First-principles data

iron boride Fe3B2 (#127); r2SCAN; percentage lattice strain Δa/a at 1% volume dilatation: 0.30; percent change in lattice parameter c per 1% change in volume: 0.41
M-type LuTaO4 (C2/c); r2SCAN; percentage lattice strain Δa/a at 1% volume dilatation: 0.27; relative change in lattice constant b (%) for a volume expansion of 1%: 0.46; percent change in lattice parameter c per 1% change in volume: 0.23
hafnium carbide Hf4C3 (#166); r2SCAN; percentage lattice strain Δa/a at 1% volume dilatation: 0.31; percent change in lattice parameter c per 1% change in volume: 0.38
CaRh2Ge2 (I4/mmm); r2SCAN; percentage lattice strain Δa/a at 1% volume dilatation: 0.28; percent change in lattice parameter c per 1% change in volume: 0.44
MgBeSi2P4 (I-4); r2SCAN; percentage lattice strain Δa/a at 1% volume dilatation: 0.35; percent change in lattice parameter c per 1% change in volume: 0.30
intermetallic LaZn2 (#74); r2SCAN; percentage lattice strain Δa/a at 1% volume dilatation: 0.17; relative change in lattice constant b (%) for a volume expansion of 1%: 0.08; percent change in lattice parameter c per 1% change in volume: 0.76
nickel gallium fluoride NiGaF6 (#148); r2SCAN+U; percentage lattice strain Δa/a at 1% volume dilatation: 0.50; percent change in lattice parameter c per 1% change in volume: 0.00
Ca2MgPd2 (Immm); r2SCAN; percentage lattice strain Δa/a at 1% volume dilatation: 0.23; relative change in lattice constant b (%) for a volume expansion of 1%: 0.30; percent change in lattice parameter c per 1% change in volume: 0.46
distrontium rhodate (Sr2RhO4) (#142); r2SCAN; percentage lattice strain Δa/a at 1% volume dilatation: 0.34; percent change in lattice parameter c per 1% change in volume: 0.33
strontium rhodium boride Sr2Rh5B4 (#69); r2SCAN; percentage lattice strain Δa/a at 1% volume dilatation: 0.31; relative change in lattice constant b (%) for a volume expansion of 1%: 0.44; percent change in lattice parameter c per 1% change in volume: 0.25
manganese palladium germanide MnPdGe (#189); r2SCAN; percentage lattice strain Δa/a at 1% volume dilatation: 0.18; percent change in lattice parameter c per 1% change in volume: 0.65
ordered Sn0.25Ge0.75O2 (#71); r2SCAN; percentage lattice strain Δa/a at 1% volume dilatation: 0.15; relative change in lattice constant b (%) for a volume expansion of 1%: 0.41; percent change in lattice parameter c per 1% change in volume: 0.44
CsBa2Cr2F11 (I4/mmm); r2SCAN+U; percentage lattice strain Δa/a at 1% volume dilatation: 0.49; percent change in lattice parameter c per 1% change in volume: 0.02
yttrium bismuth oxide YBiO3 (#62); r2SCAN; percentage lattice strain Δa/a at 1% volume dilatation: 0.33; relative change in lattice constant b (%) for a volume expansion of 1%: 0.40; percent change in lattice parameter c per 1% change in volume: 0.27
lead zirconium titanium oxide Pb3Zr2TiO9 (#8); r2SCAN; percentage lattice strain Δa/a at 1% volume dilatation: 0.51; relative change in lattice constant b (%) for a volume expansion of 1%: 0.29; percent change in lattice parameter c per 1% change in volume: 0.21
η-Cu2In (P63/mmc); r2SCAN; percentage lattice strain Δa/a at 1% volume dilatation: 0.32; percent change in lattice parameter c per 1% change in volume: 0.36
intermetallic HfV2Ga4 (#139); r2SCAN; percentage lattice strain Δa/a at 1% volume dilatation: 0.30; percent change in lattice parameter c per 1% change in volume: 0.41
barium pyrovanadate (Ba2V2O7) (#2); r2SCAN; percentage lattice strain Δa/a at 1% volume dilatation: 0.29; relative change in lattice constant b (%) for a volume expansion of 1%: 0.35; percent change in lattice parameter c per 1% change in volume: 0.36
palladium gallium chromium oxide PdGaCrO6 (#102); r2SCAN; percentage lattice strain Δa/a at 1% volume dilatation: 0.39; percent change in lattice parameter c per 1% change in volume: 0.21
beta-strontium aluminate (#173); r2SCAN; percentage lattice strain Δa/a at 1% volume dilatation: 0.27; percent change in lattice parameter c per 1% change in volume: 0.46
dysprosium cobalt silicide DyCo2Si2 (#139); r2SCAN; percentage lattice strain Δa/a at 1% volume dilatation: 0.31; percent change in lattice parameter c per 1% change in volume: 0.38
dimolybdenum carbide (Mo2C) (#162); r2SCAN; percentage lattice strain Δa/a at 1% volume dilatation: 0.35; percent change in lattice parameter c per 1% change in volume: 0.31
LaCrO3 (Pnma); r2SCAN+U; percentage lattice strain Δa/a at 1% volume dilatation: 0.41; relative change in lattice constant b (%) for a volume expansion of 1%: 0.35; percent change in lattice parameter c per 1% change in volume: 0.25
silver oxide Ag3O (#162); r2SCAN; percentage lattice strain Δa/a at 1% volume dilatation: 0.46; percent change in lattice parameter c per 1% change in volume: 0.09
Al2Mo3O12 (Pbcn); r2SCAN; percentage lattice strain Δa/a at 1% volume dilatation: 0.53; relative change in lattice constant b (%) for a volume expansion of 1%: 0.20; percent change in lattice parameter c per 1% change in volume: 0.26
calcium vanadium oxide Ca2V3O8 (#12); r2SCAN+U; percentage lattice strain Δa/a at 1% volume dilatation: 0.42; relative change in lattice constant b (%) for a volume expansion of 1%: 0.36; percent change in lattice parameter c per 1% change in volume: 0.24
YRhB4 (Pbam); r2SCAN; percentage lattice strain Δa/a at 1% volume dilatation: 0.31; relative change in lattice constant b (%) for a volume expansion of 1%: 0.30; percent change in lattice parameter c per 1% change in volume: 0.39
strontium gallium germanide SrGaGe (#194); r2SCAN; percentage lattice strain Δa/a at 1% volume dilatation: 0.24; percent change in lattice parameter c per 1% change in volume: 0.52
GeTe2 (I-42d); r2SCAN+rVV10; percentage lattice strain Δa/a at 1% volume dilatation: 0.90; percent change in lattice parameter c per 1% change in volume: -0.81
palladium selenide Pd4Se (#114); r2SCAN; percentage lattice strain Δa/a at 1% volume dilatation: 0.32; percent change in lattice parameter c per 1% change in volume: 0.37
intermetallic Er2Mg2Ru (#139); r2SCAN; percentage lattice strain Δa/a at 1% volume dilatation: 0.16; percent change in lattice parameter c per 1% change in volume: 0.69
scandium cobalt silicide Sc2CoSi2 (#12); r2SCAN; percentage lattice strain Δa/a at 1% volume dilatation: 0.33; relative change in lattice constant b (%) for a volume expansion of 1%: 0.33; percent change in lattice parameter c per 1% change in volume: 0.35